Calculated properties

compound & case & theory & remark & isotropic ⁷³Ge hyperfine coupling a [MHz] & axial ⁷³Ge hyperfine coupling b (A∥ = a + 2b) [MHz] \\
\hline
diamond-cubic germanium & substitutional magnesium, at the measured lattice, charge -1, spin 1/2, about Cs symmetry, nucleus: Ge with 4 Ge at 2.44 to 2.46 Å, 6.32 Å from the atom with the most spin, mean of 2 alike & DD-PBE0 on HSE06 geometries & not fully relaxed; probably depends on the cell's size; sensitive to the k-mesh; the isotropic part lacks core polarization & -0.69 & -1.34 \\